DFT results

1. MgCd<sub>3</sub>Te<sub>4</sub> (P-43m), valence-band holes: HSE06 with spin–orbit coupling S (600 K, doping 1e+18 cm⁻³) 580 uV/K, S (600 K, doping 1e+19 cm⁻³) 383 uV/K, S (600 K, doping 1e+20 cm⁻³) 196 uV/K, S (600 K, doping 1e+21 cm⁻³) 69 uV/K